Calculations on a C atom (bonded to 3 H and C) of intact adsorbed BuOH on Ru(0001)-(2×2) with 0.25 ML of O in hcp sites (surface coverage 0.99 nm⁻²) with r²SCAN ΔSCF on r²SCAN+rVV10 geometries (remark: not checked against measurements) yield an initial-state part of the C 1s shift (relative to C bonded to 3 H and C in gaseous BuOH, after adding the adsorbate-free surface's work function) of 0.82 eV.

Calculations on fluorine interstitial (F_i) in a-In-Ga-Zn-O with In:Ga:Zn = 5:1:6 (charge -1, as a fluoride ion, with F bonded to Zn at 2.07 Å, Zn at 2.11 Å, In at 2.20 Å) with r2SCAN (remark: a learned potential made the glass) yield a highest harmonic wavenumber of the defect with the host atoms frozen of 366 cm^-1 and a Bader partial charge on that fluorine of -0.80 e.

With PBEsol on r²SCAN geometries, we obtain for Pt_i diffusion in AlTiN2 (space group I4_1/amd) (ordered alloy) (remark: not checked against measurements) an Em along [100] of 2.00 eV, an Em (3D) of 2.26 eV and a solution energy at the highest saddle point, relative to bulk Pt of 11.41 eV.

With r²SCAN+rVV10, we obtain for a tetragonal P4mm KNbO3(001) slab between two VN(001) contacts held at the same potential (17 cation planes thick, ending in KO, rock-salt VN strained to fit the film, abrupt single-domain model, polarity named as it started) (remark: not checked against measurements; the film lost most of its polarization as it relaxed; carriers spilled into the film in r2SCAN+rVV10, so barriers and fields reflect a pinned band edge, not the interface) an out-of-plane polarization of the mid-film structure, evaluated at zero field of 4.9 μC/cm2.

With PBEsol, we obtain for GaN:Lu (8.33 cat%), layered hexagonal structure with the layers fixed flat (pinned to the wurtzite polymorph's (0001) surface mesh, biaxial in-plane strain of +1%, cation disorder from a single Ga44Lu4N48 SQS) (remark: not checked against measurements) an a-axis lattice constant of 3.258 Å and a lattice constant c of 4.965 Å.

With ωB97M-V/SMD//B3LYP-D4, we obtain for the second transition state in the aqueous cleavage of the Si-Br bond of SiH(SiH3)2-Br (a cluster model of silicon after a halogen's etch) by water (3 further explicit waters, in pure water, associative path; at this point: Si-Br breaks and H transfer) a Si-Br Wiberg bond order (bond to the leaving group) of 0.26, an IAO-derived charge of the silicon center of 0.54 e and a partial charge on the leaving bromine from intrinsic atomic orbital analysis of -0.68 e.

With harmonic transition-state theory on r²SCAN+rVV10//rev-vdW-DF2, we obtain for the reaction cod* → cyclo[CH2CH2CHCHCH2CHCHCH]* + H* on Cu(111) (cod: 1,5-cyclooctadiene) (remark: the same calculation in rev-vdW-DF2 missed its lab check on barriers) a decadic logarithm of the forward rate coefficient in s⁻¹ at 200 °C of 4.6, a decadic logarithm of the forward rate coefficient in s⁻¹ at 300 °C of 6.0, a decadic logarithm of the forward rate coefficient in s⁻¹ at 400 °C of 7.0, a log10 of the reverse reaction rate per site in s⁻¹ at unit coverages and 300 °C of 7.4 and a log10 of the fraction of gas-phase collisions with the surface that lead to reaction at 300 °C of -2.4.

Calculations on an inhibitor layer of methoxytrimethylsilane (bound by SiMe3(OMe) + H* → SiC3H9* + CH4O) on SiOCH, modeled as methylated amorphous SiO2 with 2.8 Si-CH3 and 1.4 OH per nm² (1.45 nm² supercell) with rev-vdW-DF2//r²SCAN+rVV10 (remark: r2SCAN+rVV10 missed its lab check on layers' densities and losses; another form might fill its gaps; one patch of a glass that a learned potential made; the slab may have a lower form; this layer may not form) yield a saturation uptake per unit area, until sites run out or further molecules gain over 0.5 eV less than the first of 0.7 molecules per nm².

With transition-state theory on rev-vdW-DF2//r²SCAN+rVV10 (no better than guessing on published processes), we obtain for the initial uptake of (ethylcyclopentadienyl)(pyrrolyl)ruthenium with no inhibitor on pair of bare Ru(0001) and, as its reference, amorphous TiO2 with 4.1 OH/nm² (P_prec = 10 Pa) (remark: this method missed its lab check on sticking probabilities; first steps on ideal surfaces, not a film's selectivity; one patch of a glass that a learned potential made; the limits are for a further step that takes 1 s or no time; this approach missed its lab check on selectivity; uptake on Ru(0001) may be too high) a lower limit of log10 of the uptake-rate ratio Ru(0001)/TiO2 at 250 °C of 0.0, a lower limit of log10 of the uptake-rate ratio Ru(0001)/TiO2 at 350 °C of 0.0, an upper limit of the common logarithm of the uptake rate on Ru(0001) divided by that on TiO2, 250 °C of 1.2 and an upper limit of the common logarithm of the uptake rate on Ru(0001) divided by that on TiO2, 350 °C of 1.8.

Calculations on an In atom (bonded to 6 O at 2.12 to 2.23 Å) in non-crystalline In-Zn oxide of metal composition In:Zn = 1:2 (pristine, quenched model 2) with r2SCAN (remark: such values missed their lab check, which had only other elements; a learned potential made the glass; the sign means little, as η is near 1) yield a ¹¹⁵In NQCC (C_Q) of 120 MHz and an EFG asymmetry parameter η of 0.96.

Calculations on interstitial Si in zinc-blende Si0.5Ge0.5 (an ordered alloy, charge 0, C1 symmetry, local vibrational mode: the highest of 4) with r2SCAN yield a proportion of the vibrational mode's kinetic energy localised on the silicon of the defect of 0.49, a fractional contribution to the mode's kinetic energy from one Si neighbor 2.35 Å from the defect Si (top contributor of 2 such neighbors) of 0.30, a fraction of the mode's kinetic energy on a Si atom 2.35 Å from the defect Si (smaller fraction of 2 such atoms) of 0.15 and an angle between ⟨110⟩ and the displacement of the defect Si atom of 13 deg.

Calculations on PtY2 (space group Pnma) (crystal structure from r2SCAN, cell edges b, a, c in order of increasing length) with LAK + Boltzmann transport with a constant mean free path (remark: not checked against measurements) yield a transverse orbital magnetoresistance ratio averaged over three axes for field times mean free path of 100 T nm of 2.6 %, a transverse orbital magnetoresistance ratio averaged over three axes for field times mean free path of 1000 T nm of 53 %, an orbital contribution to the longitudinal magnetoresistance at Bλ = 100 T nm, averaged over x, y and z of 0.93 % and an orbital contribution to the longitudinal magnetoresistance at Bλ = 1000 T nm, averaged over x, y and z of 15 %.